First-principles data

Formula & Case & Functional & Remark & Isotropic ²⁷Al hyperfine coupling a [MHz] & Axial ²⁷Al hyperfine coupling b (A∥ = a + 2b) [MHz] \\
\hline
aluminium nitride (AlN) & antimony-on-nitrogen substitution (Sb$_{\mathrm{N}}$), charge +1, spin 1/2, about C3v symmetry, nucleus: Al with 4 N at 1.88 to 1.89 Å, 4.56 Å from the atom with the most spin, mean of 6 alike & DD-PBE0 on HSE06 geometries & the isotropic part lacks core polarization & 0.52 & 0.35 \\
α-aluminum(III) oxide & hafnium–vacancy defect pair (Hf$_{\mathrm{Al}}$–Vac$_{\mathrm{O}}$), charge 0, spin 1/2, about C1 symmetry, nucleus: Al with 5 O at 1.81 to 2.02 Å, 2.69 Å from the atom with the most spin & HSE06 & the isotropic part lacks core polarization & 193 & 14.9 \\
beta-carborundum & aluminum–boron defect pair (Al$_{\mathrm{Si}}$–B$_{\mathrm{C}}$), 3C polytype, charge -1, spin 1/2, about C3v symmetry, nucleus: Al with 3 C at 1.96 Å and 1 B at 2.13 Å, part of the defect, 2.13 Å from the atom with the most spin & r2SCAN on HSE06 geometries & the isotropic part lacks core polarization & 84.4 & 28.2 \\
rutile titanium(IV) oxide & aluminum–fluorine defect pair (Al$_{\mathrm{Ti}}$–F$_{\mathrm{O}}$), charge -1, spin 1/2, about C1 symmetry, nucleus: Al with 5 O at 1.87 to 1.95 Å and 1 F at 1.91 Å, part of the defect, 3.48 Å from the atom with the most spin & r2SCAN on HSE06 geometries & the isotropic part lacks core polarization & 0.08 & 0.26 \\
monoclinic hafnium(IV) oxide & aluminum–scandium defect pair (Al$_{\mathrm{Hf}}$–Sc$_{\mathrm{Hf}}$), charge -1, spin 1/2, about C1 symmetry, nucleus: Al with 6 O at 1.84 to 2.18 Å, part of the defect, 1.87 Å from the atom with the most spin & DD-PBE0 on HSE06 geometries & this charge is never the stable one; the isotropic part lacks core polarization & -15.4 & 0.94 \\